Computed values

Compound	Space group	Method	E_f [eV atom⁻¹]	measured
LiYGe	P-62m	r2SCAN+rVV10	-0.83	-
wurtzite LiBr	P63mc	HSE06+D3	-1.72	LiBr (NaCl type, Fm-3m): formation enthalpy = -83.9 kcal/mol (298 K)
Ba4Cu	P-3m1	vdW-DF3-opt2	-0.03	-
SrS3	P-42_1m	r2SCAN	-1.19	-
NaAuSn	Imm2	r2SCAN	-0.38	-
AgCdVO4	Pnma	r2SCAN	-1.77	-
TbPt2CuGa2	Cmmm	r2SCAN	-0.81	-
TlTaS3	Pnma	r2SCAN+rVV10	-0.96	-
Zn2InPN4	Pc	HSE06	-0.35	-
Sr2CdAs2	Cmc2_1	r2SCAN+rVV10	-1.15	-
LaNi2B2	C2/c	r2SCAN	-0.48	-
NpGe3	Pm-3m	r2SCAN	-0.34	-
Hf4NiGe4	C2/m	PBEsol	-0.72	-
Ca4ZrTi3Si4O20	P-1	r2SCAN	-3.35	-
WMoO4	Cmmm	r2SCAN+U	-2.11	-
DyFeCo3Ga	P2/m	r2SCAN	-0.27	-